Calculated properties

formula; symmetry; system; method; work function Φ [eV]
(100)-oriented ZrRu2Si2 surface; I4/mmm; 6.1 Å slab; HISS; 4.76
(110)-oriented Ti5Ru4Rh surface; P4/mmm; 8.6 Å slab; r2SCAN; 4.55